Calculated properties

r2SCAN gives the Mn_Ti substitutional defect at the (131) twin boundary in C54-type TiSi₂ (on the Ti site 1.3 Å from the boundary plane, 1 solute atom per 0.73 nm², a < b < c setting) (remark: not checked against measurements) a segregation energy relative to a substitutional site in bulk TiSi₂ (negative = favorable segregation) of 0.01 eV.